First-principles data

| compound | space group | system | lab value | theory | remark | result |
|---|---|---|---|---|---|---|
| Cs2SiCl3F3 | Fmm2 | - | - | r2SCAN+rVV10 | - | electron band mass 0.55 m_e |
| hexagonal CoW(112̄0) | P6̄m2 | t_film = 6.7 Å | - | DFT-r2SCAN | - | D(E) averaged from about 0.2 eV below to about 0.2 eV above EF 0.843 states/eV per atom; near-EF spin polarization 12.12 %; largest local magnetic moment (spin contribution) 1.730 μB |
| FeCo2 | P-3m1 | (0001) surface, 6.2 Å film | - | MEAM (force field) | - | surface energy γ 2.0 J m-2 |
| 4H-SnS₂ | - | nanosheet, 1-layer-thick film | SnS2 (P-3m1): ionisation energy 6.44 eV (single crystal, 300 K, slight surface contamination, possible band bending, XPS) | DFT-PBE | - | IP 7.1 eV |
| SiGe2N4 | P21/m | - | - | PBE0@PBE | - | calculated band-gap energy 5.0 eV |
| SnC | R3m | neutral Sn vacancy (site 2 of 4), 32-atom cell | - | PBE+D3(BJ) | - | D(E) averaged from about 0.4 eV below to about 0.4 eV above EF 0.117 states/eV per atom |
| Ni | Fm-3m | (001) surface, 7.0 Å film | Ni (Fm-3m): mean surface energy 2.28 J/m² (solid-vapor surface) | PET-OMat-S (machine-learned potential) | - | surface energy γ 2.4 J m-2 |
| HfMoO5 | Cm | (010) surface, 9.6 Å film | - | DFT-PBEsol | - | electron affinity 5.5 eV |
| Al3PAsSb | Cm | neutral Al vacancy (next to 1 As, 1 P and 2 Sb), 54-atom cell, from the pure elements | - | DFT-PBEsol | doubtful | formation enthalpy 2.7 eV |
| MoSSe | P63mc | sheet, 3 layers | - | PBE+D3(BJ) | doubtful | electron affinity 5.6 eV |
| orthorhombic TiHfSi₂ | Pmn2₁ | neutral titanium vacancy, cell size N_atoms = 32 | - | DFT-PBEsol | - | D(E) averaged from about 0.4 eV below to about 0.4 eV above EF 0.413 states/eV per atom |
| WMo3 | R-3m | (0001) surface, 3.7 Å film | - | DFT-PBE | - | D(E) averaged from about 0.2 eV below to about 0.2 eV above EF 1.463 states/eV per atom |
| tetragonal KCsH₂F₄(100) | I422 | t_film = 14.8 Å | - | DFT-PBEsol | doubtful: the cells may differ in a second way, such as a distortion that only some of them made, so their differences needn't come from the stated change | calculated band-gap energy 6.5 eV |
| tetragonal VBiO₄ | P4/nbm | - | - | DFT-r2SCAN | - | formation energy -2.1 eV per atom |
| CsCl-type AgF | - | - | - | revPBE+D3(BJ) | doubtful | D(E) averaged from about 0.4 eV below to about 0.4 eV above EF 0.115 states/eV per atom |
| wurtzite CuCl(112̄0) | P6₃mc | t_film = 5.6 Å | - | RPBE | - | surface energy γ -0.1 J m-2 |
| tetragonal Al₂MgS₂Se₂ | I4₁md | neutral interstitial aluminum, supercell size: 28 atoms, reference: pure elements | - | PET-MAD-S 1.6 (machine-learned potential) | - | formation enthalpy 3.2 eV |
| tetragonal In₂SbBi | P4mm | - | - | PBE+D3(BJ) | doubtful | D(E) averaged from about 0.4 eV below to about 0.4 eV above EF 0.308 states/eV per atom |
| CuAu-ordered InGaSb2 | P-4m2 | - | - | SevenNet-l3i5 (machine-learned potential) | - | Debye temperature ΘD from the average sound velocity 172.2 K |
| trigonal Mg₄SeTe₃(112̄0) | P3m1 | t_film = 6.8 Å | - | MACE-MPA-0+D3(BJ) (machine-learned potential) | - | surface energy γ 0.5 J m-2 |
| rhombohedral BiAgPCl | R3m | nanosheet, 1-layer-thick film | - | rev-vdW-DF2 | doubtful: the gap is so narrow that the bands may be inverted | directionally averaged hole effective mass (harmonic mean) 0.167 m_e |
| trigonal In₂AlGa₃N₆ | P31m | - | - | PBEsol+D3 | - | formation energy -0.7 eV per atom |
| NiCuAl | P3m1 | neutral Ni vacancy, 27-atom cell, from the pure elements | - | RPBE | doubtful: it includes the strain energy of another functional's geometry | formation enthalpy 1.5 eV |
| orthorhombic Pt₂RhIrO₈ | Immm | - | - | MACE-MPA-0 (machine-learned potential) | - | cell volume per atom 11 Å^3/atom |